Calculated properties

La2NiZn (P21/m, No. 11) was studied in r2SCAN, where its colour CIELAB (L*) equals 79, its colour CIELAB (a*) equals -1, its colour CIELAB (b*) equals 3 and its colour CIELAB (C*) equals 4.